Simulation summary

Crystal, Symmetry, System, Theory, Remark, Result
monoclinic ZrO2, No. 14, "Ga on the Zr site (GaZr), total magnetization (μB): 3 for q = +2, 2 for q = +1", HSE06 hybrid DFT, the same atoms are lower as another defect; the host also self-traps holes; such energies were too low in their lab check, vertical photoionization energy for hole emission from charge state +2 1.47 eV
monoclinic HfO2, P21/c, "In on Hf's site next to Lu on Hf's site, net spin 1 μB at charge -1 and 0 μB at charge -2, in a metastable form at charge -2", DD-r²SCAN, one charge is never the lowest (negative U); the pair isn't bound at some charges; the host also self-traps holes; such values missed their lab check, vertical photoionization energy for hole emission from charge state -1 2.82 eV
rutile GeO2, -, "Ta on the Ge site (TaGe), total magnetization (μB): 0 for q = +1, 1 for q = 0", DD-r²SCAN, such values missed their lab check, "vertical optical transition energy for electron ionization at q = 0 1.67 eV; Eem^vert (h⁺ capture, initial q = 0) 3.33 eV"